Formula & Space group & Method & Remark & Energy of formation [eV/atom] \\
\hline
GeMoTe3 & R-3 & HSE06 & doubtful: it includes the strain energy of another functional's geometry & -0.14 \\